{"compound": "charge-compensated In-doped tetragonal HfO2 (P42/nmc) with In on 6.25% of cation sites and vacancies on 1.56% of O sites", "system": "-2% biaxial strain relative to the polar phase's (111) plane, lowest-energy orientation for this phase, one Hf30In2O63 SQS cell", "method": "r²SCAN", "remark": "not checked against measurements; the tetragonal cell is distorted, and is tetragonal only on average", "average high-frequency dielectric constant ε∞": 4.56}
{"compound": "β-ZrF4(100)", "system": "ligand transfer F* + Sn(acac)2 → acac* + SnF(acac), which hands acac to a top Zr atom (originally bonded to 6 F), 1.54 nm² cell", "method": "rev-vdW-DF2//r2SCAN+rVV10", "remark": "r2SCAN+rVV10 missed its lab check on barriers; a lower path may exist", "activation energy Ea, referenced to the adsorbed state [eV]": 0.02, "TS energy relative to separated reactants [eV]": -1.47, "reverse barrier from the adsorbed products [eV]": 0.94, "effective activation energy Ea,eff (largest uphill climb from any state to a later one, desorption included) [eV]": 1.36}
{"compound": "Ru", "space_group": "P63/mmc", "system": "N migration by the interstitial mechanism, in the fastest direction, along [001], under 1 bar each of NH3 and H2, as if the solution stayed dilute and no compound formed", "method": "r2SCAN + harmonic transition-state theory", "remark": "this method missed its lab check on diffusivities", "log10 P (permeability in atoms/m/s, T = 100 °C)": -23.8, "log10 P (permeability in atoms/m/s, T = 400 °C)": -2.7, "log10 P (permeability in atoms/m/s, T = 800 °C)": 7.3}
{"compound": "amorphous InGaZnO4", "system": "O atom (neighbours Zn at 2.02 Å (which has 4 O), In at 2.20 Å (6 O), In at 2.23 Å (5 O), In at 2.31 Å (6 O); 2.59 Å from the defect) at an O vacancy holding one H (charge -1; as H on metal; the missing O was bonded to 2 In and 2 Zn; nearest metals In at 2.0 Å, Zn at 2.0 Å, In at 2.5 Å, Zn at 2.8 Å and Ga at 3.6 Å)", "method": "r2SCAN ΔSCF", "remark": "not checked against measurements; a learned potential made the glass; it may ionize in a larger cell; metals trap two of the electrons, and in HSE06 such forms are almost never as stable as charge +1; without the cell's charged background, about 0.2 eV higher per unit of positive charge", "O 1s chemical shift in binding energy, referenced to the average of all O sites in the defect-free film [eV]": -0.23}
{"compound": "reaction 3 IrH(PF3)4(g) + 5 SiH4(g) → Ir3Si5(s) + 12 PF3(g) + 23/2 H2(g)", "method": "optB88-vdW//rev-vdW-DF2", "remark": "this method missed its lab check, putting depositions too far uphill", "reaction energy from total electronic energies [eV]": 0.78, "Gibbs reaction energy at 200 °C, all gases at 1 bar each [eV]": -10.37, "Gibbs reaction energy at 300 °C, all gases at 1 bar each [eV]": -12.45, "Gibbs reaction energy at 400 °C, all gases at 1 bar each [eV]": -14.52}
{"compound": "rhodium silicide (RhSi)", "space_group": "P213, No. 198", "system": "rhodium atoms randomly occupying silicon lattice sites, 6.2 defects per 100 lattice sites, i.e. 12% of the Si sublattice", "method": "r2SCAN on PBEsol geometries", "Fermi-level DOS per atom [states/(eV atom)]": 0.46}
{"compound": "α-cristobalite SiO2(101) surface with 4.9 single silanol groups per nm²", "system": "band of the skeletal bend at C bonded to three C and N (mixed with the skeletal bend at Mo bonded to three N and O; rock of CH3 bonded to C; the 3rd highest in wavenumber of 3 such; 4 modes per cell) at the reacting site after the step O-H* + Mo(NtBu)2(NMe2)2 → O-Mo(NtBu)2(NMe2)* + HNMe2, cell area 1.6 nm²", "method": "GGA-PBEsol", "remark": "not checked against measurements; the product may have lower forms; less sure, as it couples to atoms that were held; rough, from few k-points", "integrated IR absorption intensity per cell, summed over both in-plane polarisations [km/mol]": 98}
{"compound": "gaseous SiMe(NC4H8)", "system": "name: methyl(pyrrolidino)silicon", "method": "binary-encounter-Bethe (BEB) theory on Hartree-Fock orbitals with an ωB97M-V threshold", "remark": "not checked against measurements", "Maxwellian electron-impact ionization rate coefficient at Te = 2 eV [m³/s]": 8.7e-16, "Maxwellian electron-impact ionization rate coefficient at Te = 3 eV [m³/s]": 5.3e-15, "Maxwellian electron-impact ionization rate coefficient at Te = 5 eV [m³/s]": 2.8e-14, "Maxwellian electron-impact ionization rate coefficient at Te = 10 eV [m³/s]": 1.3e-13}
{"compound": "pseudomorphic Al/Nb(100)", "system": "2 ML thick", "method": "r2SCAN+rVV10", "electron work function [eV]": 4.54, "closest film–substrate contact to Nb, first film layer [Å]": 2.78, "first-layer Bader charge per atom [e]": 0.03, "magnitude of the Hirshfeld spin population N↑ − N↓ per atom in the top layer [μB]": 0.00}
{"compound": "otherwise H-terminated Si(001)-(2×1) with rebonded SB steps", "system": "reaction BH2* + H* → BH* + H2(g) (elimination from an adsorbed fragment; the group's H leaves with the other site's H) at two neighbouring rebonded atoms at a step's foot (Si-BH2 and Si-H), 4.73 nm² surface cell", "method": "rev-vdW-DF2//r2SCAN+rVV10", "remark": "not checked against measurements; the initial surface has a lower form; the surface rearranged as it relaxed", "reaction energy including product desorption, at the best site found [eV]": 0.76}
{"compound": "the aqueous conversion of [ZrF(OH)2(H2O)4]⁺ (pentagonal bipyramidal, singlet) to [ZrF(OH)2(H2O)5]⁺ (dodecahedral, singlet)", "system": "balanced by liquid water", "method": "PBE0-D3(BJ)/SMD//B3LYP-D4 with no outer waters", "remark": "not checked against measurements", "ΔG° at 25 °C [kJ/mol]": 26.7}
{"compound": "reaction Rh(C2H4)2(acac)* → Rh(C2H4)2* + acac* on Rh(211) precovered with 11.2 B per nm²", "system": "1.78 nm² cell, acac: acetylacetonate", "method": "harmonic transition-state theory on r2SCAN+rVV10//rev-vdW-DF2", "remark": "the same calculation in rev-vdW-DF2 missed its lab check on clean surfaces' barriers; DFT didn't follow the whole path; the slab's lower magnetic state isn't used; may be too fast, as any rise to the separated fragments isn't counted", "decadic logarithm of the forward rate coefficient in s⁻¹ at 200 °C": 6.8, "decadic logarithm of the forward rate coefficient in s⁻¹ at 300 °C": 8.0, "decadic logarithm of the forward rate coefficient in s⁻¹ at 400 °C": 8.8, "log10 of the reactive uptake coefficient per gas-surface collision at T = 300 °C": 0.0}
{"compound": "unsupported 6-cation-layer ZrO2 (100) slab cleaved from the tetragonal P42/nmc phase", "system": "Miller indices referred to a 3.6 × 3.6 × 5.2 Å cell, clean surface", "method": "one-shot HSE06 on r2SCAN+rVV10 orbitals and geometries", "remark": "not checked against measurements; the film left that phase as it relaxed, and what it became depends on the search", "surface excess energy per unit area relative to the parent crystal, averaged over both sides [J/m2]": 1.129, "energy difference E − Em (m: bulk monoclinic P21/c phase) [meV per cation]": 536.1}
{"compound": "TiN (100), bare", "system": "reaction H2 → H* + H* (with one H going to the surface's N), 1.16 nm² supercell", "method": "rev-vdW-DF2//r2SCAN+rVV10", "remark": "not checked against measurements", "reaction energy to the adsorbed products, relative to the separated reactants [eV]": 0.72}
{"compound": "V_O defect in the Mo(110)–m-HfO2(010)–Mo(110) sandwich", "system": "within the monoclinic HfO2 layer, d = 4.0 Å from the electrode's outermost plane, interface 1, 4 Hf neighbours, 9.4×10¹³ cm^-2", "method": "HSE", "remark": "one site in one model; only its sign was checked against measurements", "electron injection barrier shift (positive = EWF increase) [eV]": 0.01}
{"compound": "monoclinic (P21/c) HfO2 with Sm on 12.5% of the cation sites and compensating vacancies on 3.12% of the O sites", "system": "stress-free, one quasi-random Hf28Sm4O62 cell", "method": "r²SCAN", "remark": "not checked against measurements", "shortest lattice parameter of the pseudocubic cell [Å]": 5.175, "bpc (apc ≤ bpc ≤ cpc) [Å]": 5.222, "longest pseudocubic lattice parameter [Å]": 5.335}